formula & space group & theory & result \\
\hline
monoclinic Ti4IrIn & C2/m & DFT-r2SCAN & elastic stiffness constant C46 2.7 GPa \\
Cu2SiSe3 & Cc & DFT-r2SCAN & elastic stiffness constant C44 28.1 GPa; elastic stiffness constant C55 26.0 GPa; elastic stiffness constant C66 35.1 GPa; elastic stiffness constant C15 10.7 GPa; elastic stiffness constant C25 -11.4 GPa; elastic stiffness constant C35 -0.8 GPa \\
Ag3Zn2Al3 & P-1 & DFT-r2SCAN & elastic stiffness constant C45 5.5 GPa; elastic stiffness constant C46 1.2 GPa; elastic stiffness constant C56 0.1 GPa \\
monoclinic ZrMo2O8 (zirconium molybdate) & C2/c & DFT-r2SCAN & elastic stiffness constant C46 23.2 GPa \\